Computed values

With r2SCAN meta-GGA, we obtain for Na8GdGa5Ge6O24(BH4)2 (P-4) (remark: the magnetic order is undecided) a largest site-resolved magnetic moment of 6.80 Bohr magnetons, a saturation magnetization of 0.11 T and a magnetic energy difference ΔE = E_other − E_FM (lowest-energy other order) of 0.0 meV per magnetic atom.

Calculations on Ni2ScTe4 (P-3m1) with r2SCAN+rVV10 (remark: the magnetic order is undecided) yield a largest site-resolved magnetic moment of 0.50 Bohr magnetons, a saturation magnetization of 0.09 T, an absolute DOS spin polarization at E_F of 20 % and a magnetic energy difference ΔE = E_other − E_FM (lowest-energy other order) of -3 meV per magnetic atom.

With r2SCAN meta-GGA, we obtain for GdAg4Ir3(SO4)8 (C2/m) (remark: the magnetic order is undecided) a largest site-resolved magnetic moment of 6.83 Bohr magnetons, a saturation magnetization of 0.13 T and a magnetic energy difference ΔE = E_other − E_FM (lowest-energy other order) of 0.0 meV per magnetic atom.

With r2SCAN meta-GGA, we obtain for Sc17TaMo2TcO36 (P1) (remark: the magnetic order is undecided) a largest site-resolved magnetic moment of 1.66 Bohr magnetons, a saturation magnetization of 0.05 T and a magnetic energy difference ΔE = E_other − E_FM (lowest-energy other order) of 0.0 meV per magnetic atom.

With r2SCAN meta-GGA, we obtain for Mn2AsTe (I-42d) a largest site-resolved magnetic moment of 4.17 Bohr magnetons, a saturation magnetization of 0.95 T, an absolute DOS spin polarization at E_F of 100 % and a magnetic energy difference ΔE = E_other − E_FM (lowest-energy other order) of 29 meV per magnetic atom.

Calculations on Ti6InGa2 (C2/m) with r2SCAN meta-GGA yield a largest site-resolved magnetic moment of 1.22 Bohr magnetons, a saturation magnetization of 0.18 T, an absolute DOS spin polarization at E_F of 13 % and a magnetic energy difference ΔE = E_other − E_FM (lowest-energy other order) of 43 meV per magnetic atom.

Calculations on Fe5Al6 (Immm) with r2SCAN meta-GGA yield a largest site-resolved magnetic moment of 2.47 Bohr magnetons, a saturation magnetization of 0.00 T, an absolute DOS spin polarization at E_F of 0.00 % and a magnetic energy difference ΔE = E_other − E_FM (lowest-energy other order) of -16 meV per magnetic atom.

Calculations on K3Mo4O12 (R-3) with HSE06 hybrid DFT yield a largest site-resolved magnetic moment of 1.59 Bohr magnetons and a saturation magnetization of 0.10 T.

Calculations on Mn7O8 (Fm-3m) with HSE06 hybrid DFT (remark: the magnetic order is undecided) yield a largest site-resolved magnetic moment of 4.25 Bohr magnetons, a saturation magnetization of 0.21 T and a magnetic energy difference ΔE = E_other − E_FM (lowest-energy other order) of -68 meV per magnetic atom.

Calculations on MnGe2O6 (Pbcn) with r2SCAN meta-GGA yield a largest site-resolved magnetic moment of 2.45 Bohr magnetons, a saturation magnetization of 0.00 T and a magnetic energy difference ΔE = E_other − E_FM (lowest-energy other order) of -4 meV per magnetic atom.

With r2SCAN meta-GGA, we obtain for W3TcAs8 (C2/m) (remark: the magnetic order is undecided) a largest site-resolved magnetic moment of 0.41 Bohr magnetons, a saturation magnetization of 0.00 T, an absolute DOS spin polarization at E_F of 0.00 % and a magnetic energy difference ΔE = E_other − E_FM (lowest-energy other order) of -3 meV per magnetic atom.

Calculations on MgMnAuTe6 (Pca2_1) with r2SCAN meta-GGA yield a largest site-resolved magnetic moment of 4.32 Bohr magnetons, a saturation magnetization of 0.00 T, an absolute DOS spin polarization at E_F of 0.00 % and a magnetic energy difference ΔE = E_other − E_FM (lowest-energy other order) of -22 meV per magnetic atom.

Calculations on Ti5NbC4 (C2/m) with r2SCAN meta-GGA (remark: the magnetic order is undecided) yield a largest site-resolved magnetic moment of 0.09 Bohr magnetons, a saturation magnetization of 0.06 T, an absolute DOS spin polarization at E_F of 23 % and a magnetic energy difference ΔE = E_other − E_FM (lowest-energy other order) of 1 meV per magnetic atom.

With r2SCAN+U, we obtain for Li7Fe11O20 (C2/m) (remark: the magnetic order is undecided) a largest site-resolved magnetic moment of 4.00 Bohr magnetons, a saturation magnetization of 0.47 T and a magnetic energy difference ΔE = E_other − E_FM (lowest-energy other order) of -63 meV per magnetic atom.

Calculations on AlVO3 (R-3) with r2SCAN+U (remark: the magnetic order is undecided) yield a largest site-resolved magnetic moment of 1.49 Bohr magnetons and a saturation magnetization of 0.00 T.

Calculations on Ni30OsSi9 (I4/m) with r2SCAN meta-GGA (remark: the magnetic order is undecided) yield a largest site-resolved magnetic moment of 0.87 Bohr magnetons, a saturation magnetization of 0.09 T and an absolute DOS spin polarization at E_F of 10 %.